Formula	Symmetry	Theory	Remark	Energy relative to the composition-weighted average of InVO4 and InTaO4 in their Cmcm forms [meV/atom]
In2TaVO8	Amm2	DFT-PBEsol	doubtful: it includes the strain energy of another functional's geometry	8.083